Mg2NbN3 (Cmc21, orthorhombic), neutral missing N atom (v_N)
functional: r2SCAN
change of the net moment by a vacancy: 1 μB